First-principles data

| compound | symmetry | system | method | calculated band gap [eV] |
|---|---|---|---|---|
| HfZr4Zn5 | P4/mmm, No. 123 | - | r2SCAN+rVV10 | 0.00 |
| Mg8SiSn3 | - | (111) thin film, t ≈ 12 Å, outermost Mg atoms replaced with Zn | HISS+SOC | 0.23 |
| PtNi3 | R-3m, No. 166 | - | r²SCAN | 0.00 |
| CuGa2AsTe2 | F222, No. 22 | - | MS2 | 0.23 |